First-principles data

r2SCAN run on single In impurity in organosilicate low-k glass (SiCOH) with one methyl group for each three Si, mean over the most stable site of each cell (remark: not checked against measurements; the glass is a bond-switching model) finished: ε(+/0) − E_v = 4.47 eV
TASK on r2SCAN+rVV10 geometries run on ferroelectric t-BaTiO3(001) (P4mm) between (001)-oriented platinum plates with no voltage across them, 13 cation planes thick, ending in TiO2, fcc Pt strained to fit the film, abrupt single-domain model (remark: not checked against measurements; carriers spilled into the film in r2SCAN+rVV10, so barriers and fields reflect a pinned band edge, not the interface) finished: internal electric field along the film normal (positive along the polarization) = -2.7 MV/cm
PBE0-D3(BJ)//ωB97X-D3(BJ) run on gas-phase dissociation Si2Me6 → SiMe2(SiMe3) + CH3 (remark: not checked against measurements) finished: D_0 = 3.60 eV
harmonic transition-state theory on optB88-vdW//rev-vdW-DF2 run on the reaction O2* → 2 O* on Rh(111) precovered with 1.3 acac per nm², 1.57 nm² cell, acac: acetylacetonate (remark: the same calculation in rev-vdW-DF2 missed its lab check on clean surfaces' barriers; any barrier to entering the layer is left out) finished: common logarithm of the reaction probability per surface collision from the gas phase at 300 °C, layer blocking not included = 0.0
a collision-limit estimate on ωB97M-V//PBE0-D3(BJ) with Lindemann falloff run on the gas-phase reaction Pt(PF3)4 → Pt(PF3)3 + PF3 (remark: not checked against measurements) finished: decadic logarithm of the maximum rate coefficient in s⁻¹ at 300 °C in 100 Pa of N2 = 6.7
PBE0-D3(BJ)/SMD//B3LYP-D4 run on the aqueous cleavage of the Si-C bond of Si(OSiH3)(OH)2-CH3 (a cluster model of a low-k organosilicate) by water, 3 further explicit waters, in pure water, associative path (remark: this method missed its lab check; the change with temperature is unreliable; a lower path may exist) finished: common logarithm of the transition-state theory (TST) rate per bond per second in pure water at 80 °C = -17.3, common logarithm of the transition-state theory (TST) rate per bond per second in pure water at 160 °C = -13.4
optB88-vdW//r2SCAN+rVV10 run on clean Cu(111) surface, reaction Hf(NEtMe)4 → C12H31HfN4* + H* (by C-H scission; Hf(NEtMe)4 = tetrakis(ethylmethylamido)hafnium) at a full inhibitor layer of ethanol (bound by EtOH → C2H5O* + ½ H2; 4.7 per nm²), 1.48 nm² supercell (remark: not checked against measurements; an unconfirmed saddle; the inhibitors move aside, over an unknown barrier) finished: TS energy relative to separated reactants = 0.85 eV, activation energy E_a referenced to the adsorbed state = 1.81 eV, shift of the transition-state energy by the inhibitor, inhibited less uninhibited surface, each at its best site = 1.77 eV
LAK on r2SCAN geometries run on amorphous In-Ga-Zn oxide (In:Ga:Zn = 2:1:1), O atom (bonded to 2 In and 1 Ga at 1.86 to 2.26 Å), defect-free, quenched sample 7 (remark: such values missed their lab check; a learned potential made the glass) finished: ¹⁷O QCC (C_Q) = 4.91 MHz
r2SCAN run on InGaZnO4 in P2/m, monoclinic, (Sn_In + Zn_Ga) complex, Ga and Zn ordered in rows, charge 0, on the In site with 6 O at 2.17 to 2.23 Å, atom: Zn with 5 O at 1.97 to 2.29 Å, part of the defect finished: Zn Bader charge q (ground state) = 1.33 e, defect-induced change in the Bader charge on zinc = 0.00 e
r2SCAN+rVV10 with HSE06 band edges run on Ge4Se3S in P-1, triclinic, Cr_i, ordered alloy, under the most favorable growth conditions for the defect, Δμ_Cr = -1.76 eV relative to the elemental phase (remark: a lower state may be missing; the defect may not keep this charge in a larger cell; not checked against measurements) finished: defect formation energy ΔH_D,q (q = +4, E_F = E_V) = 2.43 eV
transition-state theory on rev-vdW-DF2//r2SCAN+rVV10 run on clean W(110) surface, reaction Hf(NMe2)4 → Hf(NMe2)3* + NMe2* (Hf(NMe2)4 = tetrakis(dimethylamido)hafnium) at a full inhibitor layer of benzaldehyde (bound by benzaldehyde → C7H5O* + ½ H2; 2.0 per nm²), surface cell area 1.48 nm², p = 10 Pa (remark: not checked against measurements; from a constrained structure, not a true saddle; the inhibitors move aside, over an unknown barrier; with estimated vibrations) finished: log10 of the site-normalised net rate (s⁻¹) at 150 °C, parallel reactions not considered = -11.0, log10 of the site-normalised net rate (s⁻¹) at 250 °C, parallel reactions not considered = -10.2, log10 of the site-normalised net rate (s⁻¹) at 350 °C, parallel reactions not considered = -9.7
HSE06 on r2SCAN+rVV10 geometries run on co-substituted orthorhombic HfO2 (space group Pbcn, No. 60) with cation-site occupancies of 3.12% Al and 3.12% Gd and 1.56% of the O sublattice unoccupied to balance the charge, zero external stress, random alloy modelled by one Hf30AlGdO63 SQS (remark: not checked against measurements; 4f levels left out) finished: calculated energy band gap (counting any defect levels) = 5.78 eV
r2SCAN run on Al2O3 in R-3c, rhombohedral, corundum phase, under uniaxial tensile stress in the [10-11] direction finished: true tensile stress σ at ε = 1% = 4.08 GPa, true tensile stress σ at ε = 2.5% = 9.84 GPa, true tensile stress σ at ε = 5% = 18.1 GPa, true tensile stress σ at ε = 7.5% = 24.7 GPa, true tensile stress σ at ε = 10% = 29.2 GPa, true tensile stress σ at ε = 12.5% = 31.7 GPa
transition-state theory on ωB97M-V//r2SCAN+rVV10 run on amorphous SiO2 film surface with an areal OH density of 4.1/nm², reaction O-H* + HfCl4 → O-HfCl3* + HCl at a full inhibitor layer of butylphosphonic acid (bound by BuPO3H2 + OH* → PC4H10O3* + H2O; 3.4 per nm²), less one molecule per cell,, surface cell area 1.45 nm², p = 10 Pa (remark: not checked against measurements; one patch of a glass that a learned potential made; the slab has a lower form; with estimated vibrations) finished: common logarithm of the forward reaction rate coefficient (per second, from the adsorbed state) at 250 °C = -0.6
LAK on r2SCAN geometries run on amorphous In-Zn oxide (In:Zn = 1:1), O atom (bonded to 1 In and 3 Zn at 1.94 to 2.29 Å), defect-free, quenched sample 1 (remark: such values missed their lab check; a learned potential made the glass) finished: ¹⁷O QCC (C_Q) = -2.11 MHz
TASK on r2SCAN geometries run on InGaZnO4 (R3m) with Si on 11.1% of the Ga sites (1.4×10²¹ cm⁻³), crystal with Ga and Zn in separate layers, periodic array of neutral dopants, at the undoped r2SCAN lattice, no spin-orbit coupling (remark: not checked against measurements) finished: Fermi level relative to the conduction band minimum in the rigid-band model of the undoped host with the same number of electrons = 1.249 eV, density of states at the Fermi energy for a rigid-band model of the pristine host with equal electron density = 2.1e+21 per eV per cm³
scalar-relativistic r2SCAN run on two-atom system of uncharged Si and Re in free space, lowest unrestricted SCF solution located finished: number of spin-up minus spin-down electrons with the atoms 0.25 Å apart = 1, number of spin-up minus spin-down electrons with the atoms 0.3 Å apart = 1, number of spin-up minus spin-down electrons with the atoms 0.35 Å apart = 1, number of spin-up minus spin-down electrons with the atoms 0.4 Å apart = 1, number of spin-up minus spin-down electrons with the atoms 0.45 Å apart = 1, number of spin-up minus spin-down electrons with the atoms 0.5 Å apart = 1
dielectric-dependent range-separated hybrid r2SCAN run on free-standing 2H-WSe2 monolayer with O at the Se site finished: most stable charge state for E_F at midgap = 0.00 e, unique stable charge state = 0.00 e
HSE06 on r2SCAN+rVV10 geometries run on Ga-substituted, oxygen-deficient TiO2 (α-PbO2 type, 2 Ti replaced and 1 O removed per 16 f.u.), lowest in energy of the arrangements tried, cell shape and volume relaxed, space group P1 (remark: not checked against measurements; the α-PbO2-type cell's phonons weren't tested) finished: calculated energy band gap = 4.10 eV
harmonic transition-state theory on RPBE//rev-vdW-DF2 run on reaction Co(iPr-amd)2* → Co(iPr-amd)* + iPr-amd* on Co/Si-terminated CoSi(100), iPr-amd: N,N'-diisopropylacetamidinate (remark: close to its periodic image, so may depend on the cell's size; may be bound too weakly, as this method favours another spin; the barrier may be far too high, as the path may not begin at the reactant's lowest pose; only an estimate, as no saddle converged) finished: decadic logarithm of the forward rate coefficient in s⁻¹ at 200 °C = -0.2, decadic logarithm of the forward rate coefficient in s⁻¹ at 300 °C = 2.1, decadic logarithm of the forward rate coefficient in s⁻¹ at 400 °C = 3.7
r2SCAN-D4//ωB97X-D3(BJ) run on the gas-phase dissociative ionization e⁻ + SiH3(NiPr2) → SiH2(NiPr2)⁺ + H + 2 e⁻ (remark: not checked against measurements) finished: 0 K thermochemical threshold energy = 9.67 eV
r2SCAN run on amorphous In-Ga-O with In:Ga = 1:1, O atom (bonded to 4 In; 3.53 Å from the defect) at interstitial H (charge -1; as H on metal; nearest metals Ga at 1.5 Å, In at 1.9 Å, In at 3.1 Å, Ga at 3.2 Å and Ga at 3.2 Å) (remark: such values missed their lab check; a learned potential made the glass; usually not the lowest form at this charge; the sign means little, as η is near 1) finished: ¹⁷O QCC (C_Q) = 2.61 MHz, η_Q = 0.98
r2SCAN+rVV10 run on polar o-phase (Pca21) Hf0.5Zr0.5O2 (010) film with 6 layers of metal ions and vacuum on both sides, polarized along c, alternating planes of hafnium and zirconium, 1 oxygen per 27 Å² of each face exchanged one-to-one for NH (remark: the same calculation in HSE06 missed its lab check; sensitive to the arrangement of H; the k-mesh can miss a band edge) finished: E_vac − E_VBM(bulk) on the side with the higher vacuum level = 6.90 eV, ionization energy from the bulk VBM at the surface with the lower vacuum level = 6.86 eV
rev-vdW-DF2 run on HCHO on Ir(211) (remark: this method missed its lab check) finished: adsorption energy, with more negative values meaning stronger binding = -1.80 eV, formation energy (gas-phase references: CH4, H2O, H2) = 0.54 eV